[r2SCAN+rVV10 shifted to the HSE06 gap] SrAcAgS₃ (Cmcm): refractive index at long wavelengths = 2.35, electronic permittivity = 5.54, refractive index at 589 nm = 2.48, birefringence at long wavelengths = 0.047, birefringence at 589 nm = 0.050, Abbe number = 14